compound  space group  case  method  remark  result
GaAs  F-43m  Mn on Ga's site at the Ga core of the 90° Shockley partial, Burgers vector 1/6⟨112⟩, line along ⟨110⟩, glide plane (111), core structure: glide set, with the double-period reconstruction, one defect per 16.0 Å of line  HSE06 on r2SCAN geometries  the same calculation in r2SCAN missed its lab check in Si; includes the potential of a charged line, which depends on the cell  segregation energy from the bulk (charge state -1) to the dislocation core (charge state +1), Fermi level at mid-gap, sign chosen so that positive means attraction 0.29 eV; binding energy to the dislocation in charge state +1 (positive = attractive) 1.59 eV; binding energy to the dislocation in charge state -1 (positive = attractive) 0.19 eV
hexagonal GaN  P63mc  N-site S at an a-type TED, Burgers vector 1/3⟨11-20⟩, line along [0001], glide plane (1-100), core structure: 5/7 ring, one defect per 10.4 Å of line  r²SCAN  this method missed its lab check in Si  binding energy to the dislocation (positive = attractive) at a Fermi level 1.14 eV above the VBM 1.67 eV; binding energy to the dislocation (positive = attractive) at a Fermi level 1.99 eV above the VBM 1.67 eV
cubic Si  Fd-3m  Te replacing Si at the 90° Lomer dislocation, Burgers vector 1/2⟨110⟩, line along ⟨110⟩, glide plane (001), core structure: 5/7 ring, one defect per 15.4 Å of line  dielectric-dependent r2SCAN hybrid on r2SCAN geometries  the same calculation in r2SCAN missed its lab check; the crystal between the cell's cores is strongly sheared  segregation energy from the bulk (charge state +2) to the dislocation core (charge state +1), Fermi level at mid-gap, sign chosen so that positive means attraction 1.04 eV